Computed values

N* on clean InAs(110) (coverage 0.64 per nm²) was studied in r²SCAN+rVV10 (remark: a bond of the surface opens), where its shortest adsorbate–surface N–In distance equals 2.10 Å and its shortest adsorbate–surface N–As distance equals 1.82 Å.